DFT results

Q: What does r2SCAN give for the 9 non-hydroxyl O atoms (those within 4 Å of the defect) at interstitial H (charge +1; as a hydroxyl; nearest metals Zn at 2.4 Å, Zn at 2.5 Å, In at 2.7 Å, Ga at 3.5 Å and In at 3.6 Å) in amorphous InGaZnO₄ with a low mass density of 5.24 g cm⁻³ (remark: not checked against measurements; a learned potential made the glass; without the cell's charged background, about 0.2 eV higher per unit of positive charge)?
A: The average O 1s XPS binding-energy shift (initial-state approximation, referenced to the same atoms without the defect) is 0.20 eV.